Crystal, Space group, Functional, Volume [Å³/atom]
MgCdZn₂S₄, I4̄2m, MACE-MPA-0+D3(BJ) (machine-learned potential), 21.5